Relaxed structures from a DFT study of Be on Al's site at the As core of the perfect 60° dislocation in AlAs (F-43m)

They can include metastable forms and reference structures, such as a clean host or a free molecule. Learned potentials proposed many of the starting structures, and made any amorphous part.

The defect in the dipole's cell (Al287As288Be, charge +1), relaxed in r2SCAN:
576
Lattice="18.933 -19.7561 -0.9002 22.6942 19.7561 0.4501 0 0 16.0645" pbc="T T T"
As 24.82 -0.432 -0.255
As 16.057 -3.732 0.047
As 23.021 -3.705 -0.008
Al 18.308 -2.866 -0.035
Al 25.332 -2.865 -0.004
As 20.885 -6.991 0.146
Al 23.194 -6.17 0.125
As 20.681 -16.879 0.206
Al 23.056 -16.051 0.199
As 23.212 -13.579 0.231
Al 25.571 -12.787 0.249
As 25.625 -10.289 0.222
Al 20.944 -9.456 0.211
As 27.973 -6.919 0.187
Al 16.254 -6.182 0.2
Al 30.311 -5.992 0.246
As 30.358 -3.425 0.155
Al 16.143 -16.064 0.263
As 16.298 -13.61 0.32
Al 18.598 -12.752 0.258
As 18.639 -10.291 0.257
Al 27.963 -9.44 0.262
As 13.989 -7.039 0.334
Al 11.593 -2.994 0.331
As 11.079 -0.62 0.296
Al 14.062 -9.478 0.356
Al 32.902 -2.763 0.449
As 11.776 -10.293 0.499
Al 9.444 -6.349 0.606
As 40.514 -0.443 0.604
Al 35.976 0.432 0.643
As 7.135 -7.057 0.72
As 9.427 -3.959 0.726
As 33.582 -0.366 0.705
As 36.527 2.851 0.781
Al 5.186 -2.838 0.869
Al 32.19 3.946 0.949
Al 34.488 7.046 0.894
Al 8.31 0.318 1.018
Al 1.269 0.437 1.038
As 32.171 6.347 1.001
As 5.83 -0.441 1.065
As 8.879 2.757 1.143
As 29.927 3.114 1.067
Al 29.843 10.286 1.101
Al 27.582 7.08 1.175
As 27.543 9.503 1.197
Al 11.352 3.486 1.289
As 11.335 6.026 1.255
As 25.328 6.187 1.3
Al 13.664 6.947 1.316
As 13.676 9.464 1.253
As 20.685 9.451 1.332
Al 16.024 10.283 1.316
Al 22.993 10.292 1.298
As 16.093 12.768 1.315
As 23.054 12.75 1.327
Al 25.359 13.611 1.28
Al 25.457 3.742 1.363
As 18.413 6.16 1.378
Al 20.724 6.989 1.364
Al 18.455 13.57 1.352
As 18.667 16.034 1.41
As 25.554 16.064 1.361
Al 21.048 16.883 1.412
As 16.248 2.857 1.452
As 23.214 2.859 1.468
Al 18.56 3.697 1.471
As 14.407 -0.502 1.602
As 21.341 -0.436 1.727
As 28.266 -0.366 1.736
Al 16.656 0.409 1.659
Al 23.611 0.422 1.71
As 19.502 -3.709 1.994
As 26.621 -3.653 2.045
Al 14.905 -2.906 2.05
Al 21.787 -2.875 1.965
Al 30.257 0.919 2.009
As 24.404 -6.978 2.146
Al 19.7 -6.167 2.14
Al 28.967 -2.764 2.096
Al 19.56 -16.04 2.216
Al 22.058 -12.745 2.234
As 22.111 -10.275 2.219
Al 24.441 -9.458 2.216
As 17.415 -7.007 2.206
Al 26.731 -6.135 2.172
As 17.23 -16.912 2.256
As 19.731 -13.579 2.257
Al 15.195 -12.75 2.331
As 15.206 -10.309 2.344
As 29.125 -10.324 2.288
Al 17.491 -9.462 2.263
As 31.483 -6.887 2.281
As 12.723 -3.851 2.317
Al 12.853 -6.273 2.371
Al 33.867 -6.137 2.417
Al 10.625 -9.527 2.53
As 34.037 -3.656 2.464
Al 36.476 -2.869 2.52
As 10.591 -7.119 2.587
As 37.038 -0.446 2.636
Al 39.417 0.414 2.612
Al 6.049 -6.217 2.755
Al 8.441 -3.09 2.798
Al 32.662 0.693 2.752
Al 35.522 3.783 2.805
As 6.135 -3.783 2.864
As 33.229 3.063 2.928
As 35.592 6.212 2.881
As 2.343 -0.414 3.049
Al 31.032 7.105 3.03
As 9.034 -0.72 3.144
Al 4.74 0.426 3.065
As 5.258 2.863 3.113
Al 7.687 3.609 3.145
Al 28.776 3.903 3.103
As 30.995 9.514 3.088
As 7.794 6.106 3.17
As 28.74 6.312 3.165
Al 10.16 6.905 3.243
Al 12.508 10.337 3.242
Al 26.412 10.314 3.222
As 12.662 2.742 3.336
As 14.885 6.137 3.344
Al 24.174 7.009 3.313
As 17.195 9.45 3.331
As 24.127 9.459 3.299
Al 19.527 10.273 3.341
As 26.442 12.752 3.275
Al 21.929 13.58 3.344
As 26.607 2.905 3.372
Al 14.991 3.654 3.425
As 21.89 6.16 3.375
Al 17.217 6.974 3.375
As 19.598 12.739 3.356
As 22.146 16.039 3.41
Al 24.488 16.915 3.383
Al 13.133 0.293 3.526
As 19.763 2.862 3.5
Al 22.046 3.705 3.464
As 17.869 -0.436 3.711
Al 20.145 0.416 3.706
Al 27.044 0.493 3.697
As 24.817 -0.433 3.755
As 23.018 -3.706 4
Al 18.327 -2.871 3.986
Al 25.329 -2.866 4.008
Al 23.191 -6.172 4.137
As 16.082 -3.742 4.073
As 20.671 -16.875 4.219
Al 23.042 -16.035 4.213
As 23.206 -13.567 4.244
As 25.622 -10.281 4.235
Al 20.943 -9.458 4.223
As 20.881 -6.992 4.154
As 27.973 -6.919 4.202
Al 16.265 -6.193 4.218
As 30.359 -3.425 4.171
Al 16.144 -16.065 4.273
As 16.296 -13.609 4.324
Al 18.598 -12.755 4.27
Al 25.564 -12.774 4.262
As 18.637 -10.293 4.265
Al 27.963 -9.44 4.276
As 14.017 -7.096 4.345
Al 30.311 -5.992 4.261
Al 14.075 -9.521 4.369
Al 11.62 -3.057 4.362
As 11.137 -0.677 4.427
As 11.777 -10.305 4.515
Al 32.904 -2.763 4.465
Al 9.452 -6.383 4.632
As 40.484 -0.442 4.614
As 7.136 -7.069 4.74
As 33.587 -0.366 4.719
Al 35.983 0.431 4.656
As 9.442 -3.994 4.769
As 36.527 2.852 4.793
Al 5.169 -2.848 4.898
Al 34.488 7.036 4.91
Al 1.222 0.447 5.042
Al 32.189 3.94 4.964
As 32.17 6.34 5.016
As 5.778 -0.436 5.117
As 29.927 3.108 5.081
Al 29.841 10.274 5.118
Al 8.228 0.332 5.171
As 8.861 2.75 5.184
Al 27.581 7.076 5.191
As 27.54 9.498 5.214
Al 11.348 3.465 5.304
As 11.332 6.009 5.276
As 25.326 6.185 5.316
Al 13.662 6.938 5.33
As 20.681 9.447 5.348
As 13.673 9.456 5.269
Al 16.021 10.278 5.331
Al 22.989 10.289 5.315
As 23.047 12.747 5.345
As 16.09 12.764 5.331
Al 25.352 13.605 5.298
Al 25.458 3.74 5.378
As 18.409 6.153 5.395
Al 20.72 6.985 5.38
Al 18.45 13.567 5.366
As 18.658 16.032 5.423
As 25.541 16.06 5.384
Al 21.035 16.881 5.421
As 16.242 2.843 5.471
As 23.215 2.858 5.483
Al 18.558 3.689 5.488
As 14.387 -0.523 5.656
As 21.357 -0.439 5.744
Al 16.653 0.394 5.685
Al 23.622 0.422 5.727
As 28.263 -0.368 5.75
As 19.521 -3.715 6.011
Al 21.802 -2.878 5.982
Al 30.257 0.913 6.02
As 26.619 -3.654 6.059
Al 14.936 -2.925 6.078
Al 28.965 -2.765 6.11
Al 19.557 -16.04 6.237
As 22.107 -10.274 6.236
Al 24.437 -9.458 6.234
As 17.428 -7.019 6.222
As 24.401 -6.978 6.161
Al 19.709 -6.174 6.157
Al 26.728 -6.136 6.187
As 17.226 -16.908 6.273
As 19.728 -13.578 6.274
Al 15.201 -12.77 6.347
Al 22.056 -12.744 6.255
As 29.123 -10.322 6.303
Al 17.497 -9.473 6.279
As 31.483 -6.888 6.296
As 12.779 -3.946 6.299
As 15.218 -10.336 6.36
Al 12.876 -6.36 6.375
Al 33.866 -6.137 6.434
As 34.037 -3.656 6.481
Al 36.476 -2.868 6.538
Al 10.626 -9.553 6.55
As 10.595 -7.146 6.615
Al 39.416 0.417 6.637
As 37.038 -0.444 6.655
Al 6.045 -6.232 6.771
Al 8.44 -3.139 6.832
Al 32.662 0.689 6.766
Al 35.522 3.775 6.821
As 6.127 -3.794 6.888
As 33.229 3.058 6.944
As 35.593 6.203 6.897
Al 31.03 7.094 7.047
As 2.27 -0.41 7.053
Al 4.625 0.465 7.06
As 5.236 2.882 7.126
Al 28.776 3.897 7.119
As 30.993 9.502 7.105
Al 7.665 3.643 7.17
As 7.783 6.129 7.183
As 28.738 6.306 7.181
Al 26.409 10.308 7.238
As 8.97 -0.756 7.31
Al 10.154 6.909 7.256
Al 24.173 7.007 7.329
As 17.191 9.445 7.347
As 24.124 9.457 7.315
Al 12.508 10.336 7.258
As 26.436 12.747 7.292
As 12.647 2.738 7.382
As 26.607 2.902 7.388
Al 14.998 3.651 7.448
As 14.88 6.131 7.362
As 21.889 6.159 7.391
Al 17.215 6.969 7.391
Al 19.523 10.269 7.357
As 19.59 12.736 7.372
Al 21.92 13.577 7.36
As 22.122 16.036 7.424
Al 24.454 16.914 7.394
As 19.766 2.86 7.517
Al 22.049 3.705 7.479
Al 13.258 0.346 7.638
As 17.892 -0.442 7.721
Al 20.164 0.416 7.718
Al 27.046 0.491 7.715
As 24.82 -0.435 7.774
As 23.022 -3.707 8.021
Al 18.353 -2.876 8.003
Al 25.332 -2.868 8.026
As 16.114 -3.759 8.087
As 20.669 -16.875 8.241
Al 23.04 -16.039 8.248
Al 20.943 -9.459 8.243
As 20.883 -6.994 8.176
As 27.972 -6.918 8.217
Al 16.28 -6.213 8.235
Al 23.193 -6.173 8.156
As 30.358 -3.425 8.186
Al 16.143 -16.064 8.296
As 23.204 -13.569 8.265
Al 18.597 -12.756 8.291
Al 25.562 -12.775 8.291
As 18.636 -10.294 8.287
As 25.62 -10.281 8.254
Al 27.961 -9.439 8.292
Al 30.31 -5.992 8.277
As 11.248 -0.928 8.343
As 16.295 -13.609 8.351
Al 14.087 -9.555 8.386
As 14.041 -7.137 8.36
Al 11.665 -3.342 8.354
As 11.783 -10.32 8.535
Al 32.903 -2.763 8.482
As 40.487 -0.441 8.642
Al 9.443 -6.423 8.659
As 33.585 -0.366 8.736
Al 35.98 0.43 8.675
As 7.125 -7.087 8.757
As 9.419 -4.032 8.815
As 36.527 2.851 8.812
Al 5.123 -2.851 8.901
Al 34.489 7.024 8.927
Al 32.189 3.936 8.981
As 32.169 6.335 9.034
As 5.622 -0.414 9.083
Al 1.229 0.447 9.088
As 29.926 3.106 9.099
Al 29.837 10.258 9.134
Al 7.974 0.407 9.196
As 8.823 2.77 9.192
Al 27.579 7.07 9.207
As 27.535 9.491 9.23
Al 11.324 3.488 9.341
As 11.322 6.022 9.293
As 25.324 6.182 9.332
Al 13.66 6.94 9.348
As 13.671 9.458 9.285
Al 16.02 10.278 9.348
Al 22.987 10.288 9.331
As 16.089 12.764 9.347
Al 25.343 13.604 9.313
Al 25.458 3.738 9.394
As 18.411 6.157 9.411
Al 20.723 6.986 9.396
As 20.68 9.447 9.365
As 23.04 12.745 9.36
Al 18.45 13.568 9.384
As 18.658 16.033 9.443
As 25.506 16.059 9.391
Al 21.035 16.883 9.447
As 16.25 2.848 9.493
As 23.215 2.857 9.499
Al 18.566 3.695 9.504
As 14.466 -0.516 9.688
Al 16.719 0.409 9.7
Al 23.623 0.421 9.745
As 21.357 -0.439 9.766
As 28.264 -0.369 9.769
As 19.522 -3.715 10.039
Al 21.804 -2.878 10.003
Al 30.257 0.912 10.04
As 26.62 -3.654 10.077
Al 14.976 -2.942 10.082
Al 28.967 -2.765 10.128
As 24.402 -6.977 10.18
Al 19.711 -6.174 10.179
Al 26.73 -6.135 10.204
As 17.226 -16.909 10.294
Al 19.557 -16.04 10.26
As 19.729 -13.578 10.294
Al 22.056 -12.745 10.276
As 22.108 -10.275 10.255
As 29.122 -10.316 10.318
Al 17.496 -9.472 10.302
Al 24.438 -9.456 10.253
As 17.427 -7.017 10.251
As 31.483 -6.886 10.312
As 12.861 -4.037 10.316
Al 15.199 -12.762 10.375
As 15.213 -10.324 10.402
Al 12.911 -6.435 10.403
Al 33.866 -6.136 10.451
As 34.036 -3.655 10.498
Al 10.627 -9.565 10.569
As 10.609 -7.16 10.631
Al 36.476 -2.868 10.557
As 37.036 -0.445 10.675
Al 39.413 0.416 10.661
Al 6.035 -6.229 10.781
Al 8.35 -3.055 10.816
Al 32.662 0.69 10.784
Al 35.523 3.776 10.84
As 6.075 -3.795 10.884
As 11.119 -0.887 10.905
As 35.594 6.203 10.919
As 33.229 3.059 10.963
As 2.304 -0.411 11.094
Al 28.776 3.898 11.136
Al 31.03 7.093 11.064
As 30.992 9.5 11.122
As 8.745 -0.636 11.238
Al 4.687 0.442 11.169
As 5.249 2.874 11.151
Al 7.685 3.624 11.233
As 7.785 6.12 11.208
As 28.737 6.306 11.198
Al 10.147 6.916 11.282
Al 24.174 7.008 11.346
As 24.123 9.457 11.331
Al 12.507 10.339 11.275
Al 26.408 10.309 11.254
As 26.43 12.746 11.305
As 12.643 2.791 11.406
As 26.606 2.902 11.405
As 14.884 6.143 11.377
As 21.89 6.16 11.408
Al 17.219 6.976 11.409
As 17.194 9.451 11.364
Al 19.526 10.273 11.374
As 19.594 12.739 11.389
Al 21.924 13.58 11.38
As 22.131 16.038 11.446
Al 24.467 16.918 11.429
As 19.769 2.863 11.533
Al 15.002 3.667 11.47
Al 22.051 3.706 11.495
Al 13.176 0.39 11.563
Al 20.165 0.42 11.742
Al 27.046 0.491 11.732
As 17.892 -0.436 11.752
As 24.82 -0.434 11.793
As 23.023 -3.707 12.041
Al 18.345 -2.872 12.028
Al 25.333 -2.867 12.044
As 16.101 -3.744 12.126
As 20.885 -6.993 12.196
As 27.973 -6.916 12.235
Al 23.195 -6.172 12.174
As 30.358 -3.424 12.204
Al 11.587 -3.14 12.161
As 20.673 -16.877 12.259
Al 16.143 -16.064 12.315
Al 23.048 -16.043 12.264
As 23.208 -13.571 12.283
Al 18.598 -12.755 12.31
Al 25.566 -12.772 12.307
As 18.638 -10.293 12.307
As 25.622 -10.278 12.272
Al 20.944 -9.459 12.262
Al 27.962 -9.436 12.31
Al 16.274 -6.199 12.259
Al 30.311 -5.991 12.294
As 16.296 -13.608 12.372
Al 14.08 -9.525 12.431
As 14.028 -7.099 12.438
Al 32.904 -2.763 12.499
As 11.783 -10.312 12.559
Al 9.458 -6.354 12.644
As 40.491 -0.442 12.661
Al 35.98 0.431 12.695
As 7.144 -7.052 12.763
As 9.412 -3.946 12.752
As 33.585 -0.366 12.755
As 36.527 2.851 12.831
Al 5.176 -2.791 12.928
Al 34.49 7.031 12.948
Al 32.189 3.94 12.999
As 5.912 -0.417 13.093
Al 1.236 0.441 13.11
As 29.926 3.11 13.116
As 32.171 6.34 13.052
Al 29.847 10.287 13.148
Be 8.27 0.419 13.162
As 8.859 2.663 13.197
Al 27.584 7.081 13.224
As 27.546 9.506 13.245
As 11.325 6.031 13.307
As 25.329 6.188 13.348
As 13.674 9.462 13.301
Al 22.992 10.293 13.348
Al 25.357 13.617 13.331
Al 11.287 3.496 13.368
Al 25.46 3.743 13.411
As 18.413 6.16 13.427
Al 13.66 6.945 13.367
Al 20.724 6.989 13.413
As 20.685 9.451 13.381
Al 16.022 10.282 13.365
As 16.091 12.767 13.364
As 23.052 12.752 13.376
Al 18.452 13.57 13.402
As 25.552 16.072 13.413
As 16.25 2.861 13.506
As 23.217 2.86 13.516
Al 18.567 3.696 13.52
As 18.661 16.034 13.461
Al 21.039 16.882 13.466
As 14.347 -0.491 13.629
Al 16.629 0.412 13.686
As 21.358 -0.436 13.784
As 28.263 -0.367 13.786
Al 23.624 0.425 13.763
Al 21.8 -2.876 14.02
As 19.518 -3.711 14.059
As 26.621 -3.654 14.095
Al 14.887 -2.905 14.081
Al 28.967 -2.764 14.145
Al 30.255 0.916 14.058
As 24.404 -6.978 14.198
Al 19.709 -6.17 14.196
Al 26.73 -6.135 14.222
As 17.228 -16.91 14.31
Al 19.56 -16.041 14.274
As 19.731 -13.579 14.311
Al 22.059 -12.747 14.291
As 22.111 -10.276 14.272
As 29.124 -10.315 14.336
Al 17.496 -9.465 14.319
Al 24.44 -9.458 14.271
As 17.426 -7.011 14.269
As 31.484 -6.885 14.329
As 12.669 -3.775 14.296
Al 15.198 -12.758 14.393
As 15.215 -10.321 14.424
Al 12.837 -6.223 14.405
Al 33.868 -6.135 14.467
As 34.038 -3.654 14.514
Al 10.628 -9.519 14.577
As 10.59 -7.106 14.634
Al 36.478 -2.868 14.574
As 37.039 -0.444 14.692
Al 39.418 0.415 14.677
Al 6.054 -6.206 14.797
Al 8.441 -3.026 14.825
Al 32.66 0.692 14.801
As 6.146 -3.774 14.893
Al 35.522 3.779 14.857
As 35.594 6.206 14.937
As 9.023 -0.653 14.973
As 33.229 3.061 14.979
As 2.361 -0.414 15.089
Al 4.774 0.416 15.091
Al 31.033 7.11 15.079
As 30.998 9.52 15.136
As 5.267 2.862 15.159
Al 7.704 3.606 15.171
Al 28.777 3.906 15.152
As 7.794 6.109 15.214
As 28.742 6.315 15.214
Al 10.153 6.918 15.294
As 24.129 9.462 15.347
Al 12.509 10.34 15.291
Al 26.414 10.318 15.269
As 26.447 12.756 15.319
As 12.664 2.77 15.381
As 26.609 2.906 15.421
As 14.888 6.148 15.392
As 21.891 6.162 15.423
Al 17.221 6.98 15.424
Al 24.176 7.011 15.361
As 17.197 9.454 15.379
Al 19.529 10.276 15.39
As 19.599 12.741 15.405
Al 21.93 13.582 15.394
Al 24.485 16.92 15.433
As 19.765 2.863 15.549
Al 14.991 3.669 15.476
Al 22.049 3.706 15.512
As 22.145 16.04 15.46
Al 13.131 0.323 15.588
As 17.852 -0.43 15.741
Al 20.136 0.416 15.744
Al 27.046 0.494 15.749
